DFT results

Compound; Symmetry; Functional; Remark; Result
ScSb; Pm-3m; DFT-r2SCAN; -; "density 5.814 g/cm³; mean distance to the nearest neighbour 3.139 Å; lattice constant a 3.624 Å; mean distance from the Sc site to its 8 nearest neighbours 3.139 Å"
Ni3RhPt2; P3m1; DFT-r2SCAN; -; "density 14.13 g/cm³; mean distance to the nearest neighbour 2.526 Å; lattice constant a 2.665 Å; lattice constant c 12.79 Å; mean distance from the Ni site to its 12 nearest neighbours 2.579 Å"
Fe8Mn4NiPd; C2; DFT-PBEsol; doubtful; "density 9.160 g/cm³; mean distance to the nearest neighbour 2.415 Å; lattice constant a 4.299 Å; lattice constant b 17.41 Å; lattice constant c 4.298 Å; β of the conventional cell 110.4 °"
F6MnZn; P312; DFT-PBEsol; -; "density 4.338 g/cm³; mean distance to the nearest neighbour 1.845 Å; lattice constant a 4.794 Å; lattice constant c 4.506 Å; mean distance from the Zn site to its 6 nearest neighbours 2.032 Å"
NiPd4Pt5; P4/mmm; DFT-PBEsol; -; "density 16.91 g/cm³; mean distance to the nearest neighbour 2.693 Å; lattice constant a 2.741 Å; lattice constant c 19.08 Å; mean distance from the Pd site to its 12 nearest neighbours 2.751 Å"
Cs3H2F; Cmmm; DFT-HSE06; -; "density 3.793 g/cm³; mean distance to the nearest neighbour 3.089 Å; lattice constant a 6.259 Å; lattice constant b 18.77 Å; lattice constant c 6.256 Å"
AlAsIn2N2; P3m1; DFT-r2SCAN; -; "density 5.683 g/cm³; mean distance to the nearest neighbour 2.118 Å; lattice constant a 3.651 Å; lattice constant c 18.20 Å; mean distance from the As site to its 4 nearest neighbours 2.485 Å"
AsCsI6Li2; R-3; DFT-PBEsol; -; "density 3.974 g/cm³; mean distance to the nearest neighbour 2.967 Å; lattice constant a 7.234 Å; lattice constant c 27.19 Å; mean distance from the Cs site to its 6 nearest neighbours 3.812 Å"